compound & symmetry & theory & remark & highest phonon wavenumber at q = 0 (without LO–TO splitting) [1/cm] \\
\hline
aluminium orthovanadate & P1̄, triclinic & r2SCAN meta-GGA & without LO-TO splitting & 1057 \\
LaCuTeS & R-3m & r2SCAN+rVV10 & has imaginary modes; without LO-TO splitting & 278 \\
ZnSnSbP & I212121 & r2SCAN+rVV10 & without LO-TO splitting & 308 \\
Ta₇Co₆ μ phase & - & r2SCAN meta-GGA & without LO-TO splitting & 324 \\
ZnMnF₅ (zinc manganese fluoride) & C2/c, monoclinic & r2SCAN+U & without LO-TO splitting & 642 \\
intermetallic Li₃LaBi₂ & P3̄m1, trigonal & r2SCAN meta-GGA & without LO-TO splitting & 348 \\
Hg2CdTe2Se & Cmc21 & r2SCAN+rVV10 & without LO-TO splitting & 186 \\
Nd2Zr2O7 & Fd-3m & r2SCAN meta-GGA & without LO-TO splitting & 752 \\
Gd5Mo2O12 & P1 & r2SCAN+U & without LO-TO splitting & 766 \\
AgScCr₂O₈·2H₂O & P1̄, triclinic & r2SCAN meta-GGA & without LO-TO splitting & 3465 \\
Mo₂CoB₂ (molybdenum cobalt boride) & Immm, orthorhombic & r2SCAN meta-GGA & without LO-TO splitting & 634 \\
La2SiO5 & P21/c & r2SCAN meta-GGA & without LO-TO splitting & 962 \\